Pd3Cu in P63/mmc, (0001) surface, 8.9 Å film | HSE06 (remark: doubtful: it includes the strain energy of another functional's geometry) | E_surf 1.24 J/m^2
tetragonal Hf4 N4 V1(110) surface in I4/m, #87, 14.6 Å thick film | r2SCAN+SOC (remark: doubtful: it includes the strain energy of another functional's geometry) | E_surf 2.89 J/m^2
TaRuRhGe in I-4m2, (100) surface, 6.0 Å film | BEEF-vdW (remark: doubtful: it includes the strain energy of another functional's geometry) | E_surf 2.27 J/m^2
ZnTa2O6 in Imm2, (100) surface, 8.4 Å film | HISS (remark: doubtful: it includes the strain energy of another functional's geometry) | E_surf 1.22 J/m^2
Mg2Cd2HgS5 in Cm, (010) surface, 8.2 Å film | PBEsol+D3(BJ) (remark: doubtful: it includes the strain energy of another functional's geometry) | E_surf 0.66 J/m^2
rhombohedral Ni2 Pt1 Si4(11-20) surface in R-3m, #166, 5.5 Å thick film | PBEsol | E_surf 1.74 J/m^2
monoclinic C5 Zr6(110) surface in C2/m, #12, 14.2 Å thick film | HSE06 (remark: doubtful: it includes the strain energy of another functional's geometry) | E_surf 2.59 J/m^2
orthorhombic Al1 Ni1 W1(100) surface in Cmmm, #65, 8.1 Å thick film | SOGGA (remark: doubtful: it includes the strain energy of another functional's geometry) | E_surf 2.67 J/m^2
monoclinic As1 Ge1 P1 Zn1(010) surface in Cc, #9, 7.8 Å thick film | PET-MAD-S 1.6 (machine-learned potential) | E_surf 0.78 J/m^2
InAlTe3 in P21/c, (100) surface, 12.4 Å film | r²SCAN | E_surf 0.14 J/m^2
hexagonal Ca1 H1 P1 Zn1(11-20) surface in P6_3mc, #186, 4.0 Å thick film | r2SCAN+rVV10 | E_surf 0.86 J/m^2
monoclinic O2 Rb1 Sb1(001) surface in C2/c, #15, 7.0 Å thick film | HSE06 | E_surf 0.26 J/m^2